Relaxed structures from a DFT study of the aqueous cleavage of the Ge-H bond of GeH3-H by F⁻ with NH4⁺; 3 further explicit waters, its parts already together

They can include metastable forms and fragments. Learned potentials proposed many of the starting structures.

The reactants' complex (1 F, 1 Ge, 14 H, 1 N and 3 O atoms, singlet), relaxed in B3LYP-D4 in a continuum of water:
20
pbc="F F F"
Ge -0.306 1.871 1.607
H -0.694 3.252 2.165
F -0.359 -0.62 -2.094
N -0.887 -1.747 0.201
O 2.072 -0.177 -1.311
O 1.769 -1.322 1.161
O -1.864 1.514 -2.083
H 0.685 2.04 0.445
H -1.57 1.151 1.103
H 0.346 1.033 2.722
H -0.749 -1.322 -0.769
H -1.177 -2.727 0.13
H 0.026 -1.68 0.704
H -1.599 -1.22 0.716
H 1.156 -0.342 -1.679
H 2.675 -0.658 -1.896
H 1.973 -0.881 0.297
H 1.755 -0.603 1.811
H -1.282 0.706 -2.087
H -1.97 1.729 -1.145

The products' complex (1 F, 1 Ge, 14 H, 1 N and 3 O atoms, singlet), relaxed in B3LYP-D4 in a continuum of water:
20
pbc="F F F"
Ge 0.571 0.397 1.774
H -1.851 1.906 -0.782
F 1.41 2.076 0.671
N 1.029 1.288 -1.788
O -0.419 -1.153 -1.711
O -1.071 -2.561 0.551
O -0.288 -1.108 2.645
H -0.72 0.793 1.053
H 1.644 -0.406 1.025
H 0.998 1.172 3.027
H 0.473 1.964 -2.322
H 1.92 1.142 -2.272
H 1.208 1.661 -0.801
H -0.644 -1.646 -0.879
H -0.044 -1.821 -2.303
H 0.512 0.381 -1.736
H -0.808 -2.06 1.379
H -2.031 -2.677 0.617
H 0.337 -1.6 3.199
H -2.226 2.251 -1.348
